First-principles data

DFT (PBE) gives Ru4Cu3Ag in No. 166 (remark: doubtful: it includes the strain energy of another functional's geometry) a mixing energy relative to RuCu and RuAg in the R-3m structure of 25.98 meV atom⁻¹.